DFT results

Task: estimate the PBEsol ΔSCF on r²SCAN geometries result for oxygen-site chlorine complexed with oxygen-site chlorine in α-Al₂O₃ (charge 0, atom: Cl with 3 Al at 2.12 to 2.30 Å, 1 Cl at 2.66 Å and 4 O at 2.67 to 2.72 Å, part of the defect) (remark: such values missed their lab check, which had only other elements).
Answer: Cl 2p core-level binding energy shift relative to substitutional Cl on the O site in charge state +1 -1.08 eV